Simulation summary

Compound & Space group & System & Theory & Conduction band minimum below the vacuum level [eV] & experimental value \\
\hline
MgTeMoO6 & P21212 & two-dimensional (2D) nanosheet, 1L & EV93 & 4.17 & - \\
Sn2Ge3Se4Te & Cm & (010) surface, 6.1 Å film & r2SCAN & 4.19 & - \\
Hg3STe2 & Imm2 & (010) surface, 6.7 Å film & r2SCAN & 4.20 & - \\
TaO2 (tantalum dioxide) & P21/c & (001)-oriented surface, film thickness 5.1 Å & r2SCAN+rVV10 & 3.84 & - \\
SnSiGe2 & Pmc21 & (010) surface, 21.3 Å film, hydrogen-capped & TASK & 3.41 & - \\
SnAg2Te3 & Cmc21 & (110)-oriented surface, film thickness 6.7 Å & HSE06 & 4.09 & - \\
AgBaSbSe3 & P21/m & (010)-oriented surface, film thickness 6.3 Å & PBEsol & 3.64 & - \\
SC16 gallium(III) arsenide & - & (001)-oriented surface, film thickness 10.4 Å & r2SCAN & 4.14 & GaAs (F-43m): electron affinity 4.07 eV (p-type) \\